Calculated properties

formula & space group & theory & result \\
\hline
rhombohedral Ba2LaBiO6 & R-3 & DFT (r2SCAN) & hole effective mass mh* in the (001) plane 3.6 m_e; c-axis hole effective mass 3.9 m_e \\
rhombohedral Ba3MgUS6 & R-3c & r2SCAN+rVV10 & hole effective mass mh* in the (001) plane 7.2 m_e; c-axis hole effective mass 0.58 m_e \\
rhombohedral Ba2Mg6ZnIn & R-3m & DFT (r2SCAN) & E_form -0.14 eV atom⁻¹ \\
tetragonal Y2Pd4ZnSn3 & P-4m2 & DFT (r2SCAN) & real part ε1 of the complex permittivity for 633 nm light -5.2; ε″(633 nm) 8.9 \\